{"compound": "YbLuO2Cl2", "space_group": "P2/m", "method": "HSE06+D3(BJ)", "remark": "doubtful: it includes the strain energy of another functional's geometry", "mixing energy relative to YbOCl and LuOCl in the R-3m structure [meV per atom]": -0.028}